First-principles data

| Formula | Symmetry | Case | Functional | Remark | ¹⁷O principal hyperfine coupling constant (smallest in magnitude) [MHz] | ¹⁷O HFC principal value Aii (second largest in magnitude) [MHz] | ¹⁷O principal hyperfine coupling constant (largest in magnitude) [MHz] | Core-polarisation term of the isotropic ¹⁷O HFCC [MHz] |
|---|---|---|---|---|---|---|---|---|
| monoclinic ZrO2 | - | gallium on the zirconium site neighboring gallium on the zirconium site, charge -1, spin 1/2, about C1 symmetry, nucleus: O with 1 Ga at 1.98 Å and 1 Zr at 2.20 Å, with the most spin | HSE06 | this charge is never the stable one | 71.7 | 72.7 | -295 | 105 |
| m-HfO2 | - | zirconium on the hafnium site neighboring titanium on the hafnium site, charge -1, spin 1/2, about C1 symmetry, nucleus: O with 1 Ti at 2.03 Å, 1 Zr at 2.03 Å and 1 Hf at 2.09 Å, 2.03 Å from the atom with the most spin | HSE06 | - | 0.96 | 5.45 | 7.05 | -0.12 |
| HfZrO4 | Pc, #7 | fluorine on the oxygen site neighboring fluorine on the oxygen site, polar orthorhombic phase, Hf and Zr in alternate (001) planes, charge -1, spin 1/2, on the O site with 1 Hf and 2 Zr at a mean 2.11 Å and the O site with 1 Hf and 2 Zr at a mean 2.11 Å, about C1 symmetry, nucleus: O with 2 Hf at 2.12 to 2.23 Å and 2 Zr at 2.12 to 2.26 Å, 3.85 Å from the atom with the most spin | HSE06 | this charge is never the stable one | -6.02 | -6.17 | -17.6 | 2.38 |
| β-Ga2O3 | C2/m, #12 | zirconium on the gallium site neighboring calcium on the gallium site, charge +1, spin 1/2, on the Ga site with 6 O at a mean 2.00 Å and the Ga site with 6 O at a mean 2.00 Å, about C1 symmetry, nucleus: O with 3 Ga at 1.86 to 1.95 Å, 2.74 Å from the atom with the most spin | HSE06 | - | -0.79 | -1.12 | -24.8 | 6.37 |
| alpha-Al2O3 | R-3c, #167 | germanium on the aluminum site neighboring carbon on the oxygen site, charge 0, spin 1/2, about C1 symmetry, nucleus: O with 4 Al at 1.86 to 1.99 Å, 2.74 Å from the atom with the most spin, mean of 2 alike | HSE06 | - | -20.3 | -20.3 | -38.5 | 4.44 |
| rutile GeO2 | P42/mnm, #136 | cadmium on the germanium site, charge -1, spin 1/2, about D2h symmetry, nucleus: O with 2 Ge at 1.79 Å and 1 Cd at 2.11 Å, 2.11 Å from the atom with the most spin, mean of 2 alike | HSE06 | - | 8.23 | 8.45 | 8.49 | -0.28 |
| rutile TiO2 | P42/mnm | Ir on Ti's site, charge +1, spin 1, about D2h symmetry, nucleus: O with 3 Ti at 1.94 to 1.98 Å, 3.56 Å from the atom with the most spin, mean of 4 alike | HSE06 | - | -0.06 | -0.77 | -1.51 | 0.46 |
| zircon-type HfSiO4 | - | missing oxygen atom neighboring lanthanum on the hafnium site, charge 0, spin 1/2, about Cs symmetry, nucleus: O with 1 Si at 1.62 Å and 2 Hf at 2.13 to 2.29 Å, 1.62 Å from the atom with the most spin, mean of 2 alike | HSE06 | this charge is never the stable one | -22.3 | -22.9 | -52.9 | 7.73 |
| wurtzite ZnO | P63mc | Ir on Zn's site, charge +2, spin 1/2, about Cs symmetry, nucleus: O with 4 Zn at 1.94 to 1.98 Å, 3.93 Å from the atom with the most spin | HSE06 | sensitive to the k-mesh; rough, as it's sensitive to the k-mesh | -2.33 | -2.54 | -5.80 | 0.68 |
| MgO | Fm-3m | B on Mg's site next to B on Mg's site, charge +1, spin 1/2, about C2 symmetry, nucleus: O with 6 Mg at 2.01 to 2.13 Å, 4.05 Å from the atom with the most spin, mean of 2 alike | HSE06 | this charge is never the stable one | -0.85 | -0.88 | -1.88 | 0.19 |
| hexagonal La2O3 | P-3m1, #164 | zirconium on the lanthanum site neighboring silicon on the lanthanum site, charge +1, spin 1/2, about Cs symmetry, nucleus: O with 1 Zr at 2.04 Å and 3 La at 2.42 to 2.47 Å, 2.04 Å from the atom with the most spin, mean of 2 alike | HSE06 | this charge is never the stable one | 1.48 | 1.63 | -12.0 | 2.54 |